Simulation summary

MnV3O8 in C2 | HSE06 | theoretical least direct gap: 2.27 eV
PHS2 in Pna2_1 | r2SCAN+rVV10 | electron mass (along c): 0.86 m_e | electron mass (along a): 2.5 m_e | electron mass (along b): 2.8 m_e
ErSm2K3S6 in C2/m | r2SCAN+rVV10 | mean Bader charge (K): 0.80 e | mean Bader charge (Sm): 1.95 e | mean Bader charge (Er): 1.98 e | mean Bader charge (S): -1.38 e
SnRb2O2S in Cmcm | r2SCAN | field gradient Vzz (O): 5.90 ×10²¹ V/m² | field gradient's asymmetry (O): 0.95 | quadrupole coupling size (O): 3.65 MHz | highest NQR line (O): 0.975 MHz | field gradient Vzz (S): 11.9 ×10²¹ V/m² | field gradient's asymmetry (S): 0.16